First-principles data

r²SCAN+rVV10//rev-vdW-DF2 predicts that AlH2(iPr-amd) adsorbed on Co(0001) (iPr-amd: N,N'-diisopropylacetamidinate) (remark: the same calculation in rev-vdW-DF2 missed its lab check on binding energies) has a free energy of adsorption with harmonic vibrational contributions at 200 °C and 10 Pa of -0.83 eV, a free energy of adsorption with harmonic vibrational contributions at 300 °C and 10 Pa of -0.51 eV and a free energy of adsorption with harmonic vibrational contributions at 400 °C and 10 Pa of -0.19 eV.

a collision-limit estimate on CCSD(T)//PBE0-D3(BJ) gives the gas-phase reaction AlMe2(SiCl3) → AlMe2 + SiCl3 (remark: not checked against measurements) a log10 k∞ (s⁻¹), upper bound, 200 °C of -16.5, a log10 k∞ (s⁻¹), upper bound, 300 °C of -10.4 and a log10 k∞ (s⁻¹), upper bound, 400 °C of -6.2.

r²SCAN+rVV10 predicts that a neutral Ga atom on Si's site in H-terminated Si(001)-(2×1) under +3.0% in-plane strain (surface supercell of 2.51 nm²) has an average Ga–host bond length in the topmost atomic layer of 2.47 Å, an average Ga–host bond length for Ga in the second atomic layer of 2.44 Å, a mean length of the Ga atom's bonds to the host (in the third atomic layer (between the dimer rows)) of 2.44 Å, a mean length of the Ga atom's bonds to the host (in the third atomic layer (under a dimer row)) of 2.41 Å, a mean length of the Ga atom's bonds to the host (in the fourth atomic layer (between the dimer rows)) of 2.43 Å and a mean length of the Ga atom's bonds to the host (in the fourth atomic layer (under a dimer row)) of 2.40 Å.

ωB97M-V/SMD//B3LYP-D4 predicts that bond-breaking attack by aqueous HF2⁻, with NH4⁺ present, on the Si–O bond of the low-k SiOCH model cluster Si(OSiH3)2(CH3)–OSiH3 (associative mechanism, 3 additional explicit waters, preformed etchant complex at 1 mol/L) (remark: this method missed its lab check; the change with temperature is unreliable) has a free energy of activation ΔG_act (80 °C, max. rise from reactants or any prior minimum) of 76.3 kJ mol⁻¹ and a per-bond log10 TST rate (rate in s⁻¹) for 1 M preassociated etchant at T = 80 °C of 1.6.

BEEF-vdW on rev-vdW-DF2 geometries predicts that an ordered monolayer of the phosphonic acid C7H9O3P (R-PO(OH)2 → RPO3H* + H*, R = benzyl, H* on a surface anion) on pristine Cu2O(111) (areal density 4.84 nm⁻², 3-molecule supercell) (remark: this kind of calculation missed its lab check; such changes were mostly too negative; a non-stoichiometric surface may be more stable; not every molecule is bonded to the surface; protons moved, so the layer isn't quite the equation's product; includes a rearrangement of the surface) has a ΔΦ (vacuum level shift, no band bending) of -0.83 eV.

HSE06 on r²SCAN geometries predicts that an O atom (bonded to 2 In and 2 Zn; 2.95 Å from the defect) at an O vacancy holding one H (charge +1; as H on metal; the missing O was bonded to 4 In; nearest metals In at 2.0 Å, In at 2.3 Å, In at 2.6 Å, In at 2.6 Å and In at 3.5 Å) in amorphous InGaZnO_x (In/Ga/Zn molar ratio 4/1/1) (remark: such values missed their lab check; a learned potential made the glass; the sign means little, as η is near 1) has an electric quadrupole coupling constant C_Q of the O-17 nucleus of -3.53 MHz.

r²SCAN+rVV10 predicts that a Zn adatom on bare TiN(100) (remark: this method missed its lab check on barriers; the program warned about an electronic state) has a minimum activation energy for surface diffusion by hopping of 0.035 eV.

HSE06-D3(BJ)//r²SCAN+rVV10 gives the reaction Si2H5* → SiH2* + SiH3* (decomposition of an adsorbed fragment; the group's SiH3 moves to a surface Si atom that is three or more bonds from its site, and its Si atom bonds to a surface Si atom that is bonded to its site) at neighbouring atoms of two dimers in one row (Si-Si2H5 and Si-H) on otherwise clean Si(001)-(2×1) surface (surface supercell of 2.36 nm²) (remark: r2SCAN+rVV10 missed its lab check on barriers; a bare dimer is flat rather than buckled in some state; a spin crossing wasn't calculated; an unconfirmed saddle) a forward activation energy of 0.85 eV and a barrier for the reverse reaction of 1.59 eV.